crystal & symmetry & system & method & DOS within ~0.2 eV of E$_{F}$ [states/eV per atom] \\
\hline
(11$\bar{2}$0) LaSeSrTe surface & R3m & 8.8 Å film & HSE06 & 0.426 \\